Compound, Symmetry, System, Functional, Ionization potential [eV]
In5P2AsSb2 (100), Imm2, 6.5 Å thin film, DFT-HSE06, 5.3
KBiO2, C2/c, "(100) surface, 6.4 Å film", mTASK, 4.6
NaAuO2 (100), Cmcm, 7.2 Å thin film, r2SCAN+D4, 4.8
Ag2S (100), P2_12_12_1, 8.8 Å thin film, HISS, 6.4